Computed values

reaction AlH2(Cp)* → AlH(Cp)* + H* on Al-terminated Ni2Al3(10-11) | rev-vdW-DF2 | length of the breaking Al-H bond in the transition state 2.61 Å | rigid-slab imaginary frequency at the first-order saddle point, given as a positive number 67 cm-1 | net adsorbate charge at the transition state from Bader analysis -1.27 e | E_ZPE(TS) − E_ZPE(IS) 0.01 eV
AlH(CH3)2F* → Al(CH3)2F* + H* on Al/Ru-terminated RuAl(110) | rev-vdW-DF2 (remark: the saddle has no imaginary mode on a rigid slab; the saddle is mainly another motion than the bond's breaking) | length of the breaking Al-H bond in the transition state 1.94 Å | net adsorbate charge at the transition state from Bader analysis -0.44 e | E_ZPE(TS) − E_ZPE(IS) -0.02 eV
the reaction AlH(CH3)2* → Al(CH3)2* + H* on Al-terminated Al3Ta(110) precovered with 7.2 Br per nm², 1.4 nm² cell | rev-vdW-DF2 (remark: the layer has a lower arrangement that the search missed; the barrier may be too high, as the path starts above the reactants' lowest state; the saddle has no imaginary mode on a rigid slab; the surface itself rearranges; counts from the reactant's rearranged layer; the top may be too high, as its layer is in a higher form than the reactant's; may include a further rebuilding of the surface) | length of the breaking Al-H bond in the transition state 2.10 Å | net adsorbate charge at the transition state from Bader analysis 0.22 e | E_ZPE(TS) − E_ZPE(IS) -0.07 eV
reaction AlH3(N(CH3)3)* → AlH2(N(CH3)3)* + H* on Ru(0001) precovered with 2.5 acac per nm², 1.59 nm² cell, acac: acetylacetonate | rev-vdW-DF2 | length of the breaking Al-H bond in the transition state 2.50 Å | rigid-slab imaginary frequency at the first-order saddle point, given as a positive number 414 cm-1 | net adsorbate charge at the transition state from Bader analysis 0.89 e | E_ZPE(TS) − E_ZPE(IS) -0.09 eV
H transfer to the surface (AlH(CH3)2* → Al(CH3)2* + H*) on the Al-terminated Al3Ti(110) slab with a preadsorbed Cl layer of 10.0 atoms nm⁻², 1.4 nm² cell | rev-vdW-DF2 (remark: the layer has a lower arrangement that the search missed; the barrier may be far too high, as the path may not begin at the reactant's lowest pose; the saddle has no imaginary mode on a rigid slab; the surface itself rearranges; may include a further rebuilding of the surface) | length of the breaking Al-H bond in the transition state 2.02 Å | net adsorbate charge at the transition state from Bader analysis 0.05 e | E_ZPE(TS) − E_ZPE(IS) -0.01 eV